First-principles data

HSE06 gives AlAsSe<sub>3</sub> (C2/m) a calculated band gap of 1.51 eV.
HSE06 gives Zn<sub>3</sub>LaSb<sub>3</sub> (P6<sub>3</sub>/mmc) a calculated band gap of 0.25 eV.
HSE06 predicts that Ga<sub>2</sub>Na<sub>8</sub>O<sub>7</sub> (P2<sub>1</sub>/c) has a calculated band gap of 3.98 eV.
HSE06 predicts that MnCoTlSe<sub>3</sub> (P2<sub>1</sub>/m) has a calculated band gap of 0.52 eV.
HSE06 predicts that SnRuY<sub>2</sub> (P4/mmm) has a calculated band gap of 0.00 eV.
HSE06 predicts that MnFeP4O12 (C2/c) has a calculated band gap of 4.44 eV.
r2SCAN gives AuCa<sub>2</sub>LiN<sub>2</sub> (P4<sub>2</sub>/mnm) a calculated band gap of 1.13 eV.
r2SCAN predicts that Ta4NbMo (C2/m) has a calculated band gap of 0.00 eV.